Simulation summary

According to r2SCAN, substitutional Cl at the O site in low-density amorphous InGaZnO<sub>4</sub> (ρ = 5.24 g/cm³) (site mean) (remark: a learned potential made the glass; not checked against measurements) has a Fermi level, counted upwards from the conduction band minimum, at which the ion takes two electrons and parts into a neutral O vacancy and a distant ion (charge +1) of 0.58 eV.
According to r2SCAN, magnesium substituting for silicon paired with an interstitial hydrogen atom in beta-Si<sub>3</sub>N<sub>4</sub> [P6<sub>3</sub>/m] (total magnetic moment 1 μB for q = -2 and 0 μB for q = -3) (remark: one charge is never the lowest (negative U); it has rearranged away from the named sites; the pair isn't bound at some charges; such energies were too low in their lab check) has a classical (Franck-Condon) emission energy for radiative electron capture at charge -2 of 0.08 eV, an E<sub>abs</sub> for electron photoemission to the conduction band from q = -3 (vertical) of 3.78 eV, a vertical photoluminescence energy for hole capture at charge -3 of 1.21 eV and a vertical valence-band-to-defect transition energy, initial charge -2 of 4.91 eV.
At the r²SCAN ΔSCF on HSE06+D3(BJ) geometries level, an O atom (bonded to 2 Hf at 1.92 to 1.96 Å with an angle of 137°; 4.7 Å from the defect's centre; 6.6 Å into the amorphous HfO2 from the other interface) at an O vacancy (charge 0; 5.2 Å into the amorphous HfO2 from the interface) in a stack of amorphous HfO<sub>2</sub> film on a monolayer of WS<sub>2</sub> (remark: atoms' shifts narrowly missed their lab check; one small model of the interface) shows a ΔE<sub>B</sub>(O 1s) relative to the same atom in the defect-free system of -0.01 eV.
According to RPBE//rev-vdW-DF2, the reaction CH3CH(CH3)NC(CH3)NC(CH3)CH3* → CH3CH(CH3)NC(CH3)N* + CH3CCH3* on Al/Cu-terminated θ-CuAl2(101) (remark: not checked against measurements) has a reaction energy for separately adsorbed reactants and products of -0.34 eV.
According to HSE06-D3(BJ) on r²SCAN+rVV10 geometries, an antiparallel heterostructure with CdI<sub>2</sub>-type ZnCl<sub>2</sub> as the upper layer and HfS<sub>2</sub> as the lower layer, AbC BaC stacked (stacking listed bottom to top, anions in uppercase, layers strained to a common in-plane lattice constant) (remark: not checked against measurements) has an electrostatic potential difference (vacuum above minus vacuum below) of 40.2 mV.
At the PBEsol on HSE06 geometries level, interstitial O (charge -2; 5.8 Å into the amorphous HfO2 from the interface; nearest its centre are O at 0.0 Å, Hf at 2.0 Å and Hf at 2.0 Å) in a stack of a-HfO<sub>2</sub>/a-InGaZnO<sub>4</sub> stack (remark: atoms' shifts narrowly missed their lab check; one small model of the interface; includes a wider rearrangement of the stack; atoms move off their sites) shows a defect-induced initial-state O 1s CLS of a single atom at 2.7 Å from the centre of the defect of -0.04 eV, a defect-induced initial-state O 1s CLS of a single atom at 2.9 Å from the centre of the defect of -0.51 eV, a defect-induced initial-state O 1s CLS of a single atom at 3.0 Å from the centre of the defect of 0.92 eV, a defect-induced initial-state O 1s CLS of a single atom at 3.1 Å from the centre of the defect of -0.15 eV, an initial-state O 1s core-electron binding energy shift (ΔCEBE) induced by the defect on one atom lying 3.3 Å from its centre, the lower in value of 2 classes at that radius of -0.79 eV and a defect-induced ΔE<sub>B</sub>(O 1s) (initial state, one atom 3.3 Å from the defect center, higher of 2 distinct values there) of -0.07 eV.
According to PBEsol on r²SCAN geometries, a single Y impurity in hydrogenated a-SiC with 42% H (q = +3 e, Fermi level in mid-gap, arithmetic mean over the global-minimum sites of the cells) (remark: not checked against measurements; the glass is a bond-switching model; the glass settled further in some cells) has a solution energy relative to bulk Y of 3.57 eV and a solution energy with a gas-phase Y atom as reference of -1.04 eV.
At the optB88-vdW//rev-vdW-DF2 level, the reaction AlHCl* → AlH* + Cl* on Al-terminated Ni2Al3(10-11) (remark: the same calculation in rev-vdW-DF2 missed its lab check) shows an E<sub>a</sub> from the adsorbed reactant of 0.21 eV.